First-principles data

[HSE06 hybrid DFT] In4Sn (P4/nbm), (100) surface, 12.9 Å film (remark: doubtful: it includes the strain energy of another functional's geometry): surface energy = 0.50 J/m2